Within HSE06 + spin-orbit coupling, holes in Sr6ScAl(BO3)6 (space group R-3) (remark: The holes are so heavy that they may hop rather than move in bands, which the calculation assumes) is found to have a peak τ-scaled power factor σS²/τ at room temperature of 4.5 ×10¹⁰ W/(m K² s), a peak τ-scaled power factor σS²/τ at 600 K of 4.9 ×10¹⁰ W/(m K² s) and a peak τ-scaled power factor σS²/τ at 900 K of 4.7 ×10¹⁰ W/(m K² s).
Within r2SCAN + spin-orbit coupling, electrons as charge carriers in LaYCu₂O₂S₂ (space group P4mm, no. 99) is found to have a maximum power factor divided by relaxation time at room temperature with a Seebeck coefficient magnitude of at least 100 μV/K of 3.8 ×10¹⁰ W/(m K² s).
Electrons as charge carriers in Bi₃NbO₇ (space group P1̄, no. 2) was studied in HSE06 + spin-orbit coupling, where its peak τ-scaled power factor σS²/τ at room temperature equals 14 ×10¹⁰ W/(m K² s), its peak τ-scaled power factor σS²/τ at 600 K equals 17 ×10¹⁰ W/(m K² s) and its peak τ-scaled power factor σS²/τ at 900 K equals 16 ×10¹⁰ W/(m K² s).
Within r2SCAN + spin-orbit coupling, holes in zircon-type HoVO₄ is found to have a peak τ-scaled power factor σS²/τ at room temperature of 15 ×10¹⁰ W/(m K² s), a peak τ-scaled power factor σS²/τ at 600 K of 39 ×10¹⁰ W/(m K² s) and a peak τ-scaled power factor σS²/τ at 900 K of 53 ×10¹⁰ W/(m K² s).
Within HSE, holes in DyP (space group Fm3̄m, no. 225) is found to have a peak τ-scaled power factor σS²/τ at room temperature of 2.5 ×10¹⁰ W/(m K² s), a peak τ-scaled power factor σS²/τ at 600 K of 7.7 ×10¹⁰ W/(m K² s) and a peak τ-scaled power factor σS²/τ at 900 K of 14 ×10¹⁰ W/(m K² s).
Within HSE06 + spin-orbit coupling, electrons as charge carriers in Li₂Nb₄O₁₁ (space group C2/m, no. 12) is found to have a peak τ-scaled power factor σS²/τ at room temperature of 8.7 ×10¹⁰ W/(m K² s), a peak τ-scaled power factor σS²/τ at 600 K of 15 ×10¹⁰ W/(m K² s) and a peak τ-scaled power factor σS²/τ at 900 K of 20 ×10¹⁰ W/(m K² s).
Within HSE06 + spin-orbit coupling, electrons as charge carriers in ordered BaTe₀.₂Se₀.₈ (space group Immm, no. 71) is found to have a peak τ-scaled power factor σS²/τ at room temperature of 9.2 ×10¹⁰ W/(m K² s), a peak τ-scaled power factor σS²/τ at 600 K of 27 ×10¹⁰ W/(m K² s) and a peak τ-scaled power factor σS²/τ at 900 K of 50 ×10¹⁰ W/(m K² s).
Within r2SCAN + spin-orbit coupling, holes in Rb2SiAs2 (space group Ibam) is found to have a maximum power factor divided by relaxation time at room temperature with a Seebeck coefficient magnitude of at least 100 μV/K of 5.8 ×10¹⁰ W/(m K² s).